DFT results

Calculations on rhombohedral indium gallium zinc oxide (#160) (biaxial ε∥ = +2%, (0001) plane) with r²SCAN+D4 yield an elastic strain energy of 8.030 meV/atom and a half-trace of the in-plane stress tensor (compression negative) of 5.429 GPa.
With rMS-RPBEl, we obtain for rhombohedral LiICl2 (#166) (remark: doubtful: it relaxed to a cell whose proportions differ from the given one's by over 8%) a directionally averaged hole effective mass (harmonic mean) of 4.936 m_e.
Calculations on TiSnS4 (P3m1) with LDA yield a cell volume per atom of 20.0 Å³ per atom.
With r2SCAN, we obtain for LaAuZn2Sn (I4mm) a cell volume per atom of 22.1 Å³ per atom.
With PET-OMat-S (machine-learned potential), we obtain for trigonal GaIn2P2Sb (#156) a formation energy from the elements of -0.13 eV per atom.
With r2SCAN, we obtain for cubic Laves phase Co2Nb (biaxial ε∥ = +1%, (001) plane) a crystal density of 9.315 g cm⁻³, a nearest-neighbor distance averaged over all atoms of 2.491 angstrom, a shortest Nb–neighbor distance in the first coordination shell of 2.752 angstrom, a distance from niobium to the furthest atom in its first coordination sphere of 2.901 angstrom and a strain along the (001) plane normal of -0.889 %.
Calculations on tetragonal Hg2Cd2MgTe5 (#119) with r2SCAN (remark: without LO-TO splitting) yield a highest Γ-point phonon frequency of 264 cm-1.
Calculations on half-Heusler BiCoHf with sX-LDA yield a theoretical energy gap of 0.46 eV.
Calculations on Li4Cl3Br (Pm-3m) with r²SCAN+D3(BJ) yield a formation energy from the elements of -2.07 eV per atom.
With MACE-MPA-0 (machine-learned potential), we obtain for PtTiGeSi (Pmn21) a bulk modulus B of 135 GPa.
With PET-OMAD-S (machine-learned potential), we obtain for orthorhombic nickel monosilicide (#62) (biaxial ε∥ = +2%, (100) plane) a lowest optical phonon frequency at Γ (imaginary shown as negative) of 137.5 cm-1.
With r2SCAN, we obtain for MgNiO2 (I41/amd) (+2% biaxial strain in the (001) plane) (remark: not the ground state) a lowest optical phonon frequency at Γ (imaginary shown as negative) of 190.1 cm-1.
Calculations on orthorhombic Rb2P2SO5 (#44) (same cell size and shape as Cs2P2SO5) with HSE06+BSE yield a binding energy of the first direct exciton of 2.507 eV, an E_opt (first bright exciton) of 4.516 eV and a refractive index at λ = 589 nm from the Bethe–Salpeter equation of 1.639.
Calculations on monoclinic In2Ag2TeSe3 (#5) with HSE06 yield a theoretical energy gap of 0.95 eV.
With AM05, we obtain for Sr4CaS5 (I4/mmm) a formation energy from the elements of -2.10 eV per atom.
Calculations on tetragonal ordered Si0.5Ge0.1Sn0.4 (#119) (at 4 GPa) with r2SCAN yield a lowest optical phonon frequency at Γ (imaginary shown as negative) of 57.69 cm-1.
Calculations on cubic GaIrTiSr (#216) with BLYP yield a signed birefringence (nε − nω) of 0.000.
With PBEsol, we obtain for tetragonal ZnLa2Ca (#123) (biaxial ε∥ = -1.6%, (100) plane) a DOS near EF (about ±0.2 eV) of 1.087 states/eV per atom, an elastic strain energy of 1.656 meV/atom and a half-trace of the in-plane stress tensor (compression negative) of -0.595 GPa.
Calculations on Ga2SeS (R3m) (-1% uniaxial strain along [1-100]) with HSE06+D3(BJ) yield a theoretical lowest direct bandgap of 2.169 eV, an elastic strain energy of 0.743 meV/atom and a uniaxial stress (+ tensile, − compressive) of -1.075 GPa.
With HSE03, we obtain for orthorhombic IrTaSi2 (#26) a theoretical energy gap of 0.00 eV.
With PBEsol, we obtain for orthorhombic AuKRbP (#40) (remark: without LO-TO splitting) a highest Γ-point phonon frequency of 315 cm-1.
Calculations on Na2AgNbO4 (I-42m) with GAM yield a lowest optical phonon frequency at Γ (imaginary shown as negative) of 53.82 cm-1, an average high-frequency dielectric constant of 3.106, a directionally averaged long-wavelength refractive index of 1.762 and a signed birefringence (nε − nω) of -0.165.
With HISS, we obtain for In2GaAl2As5 (R3m) a cell volume per atom of 24.6 Å³ per atom.
Calculations on SrIrNiP2 (I-4m2) (on the lattice of CaIrNiP2) with PBEsol yield a DOS near EF (about ±0.2 eV) of 0.650 states/eV per atom, an orientationally averaged unscreened plasma frequency of 3.368 eV, a Drude plasma frequency for light polarized in the basal plane of 2.862 eV, an ωp ∥ c of 4.199 eV, a mean ρ0 × λ over crystal directions of 16.13 10⁻¹⁶ Ω m² and a ρλ perpendicular to the c-axis of 19.75 10⁻¹⁶ Ω m².